1. TiVB4 (titanium vanadium boride) (space group P6/mmm, hexagonal), (10-12) surface: r²SCAN adsorption energy of intact H2O (r²SCAN) -0.69 eV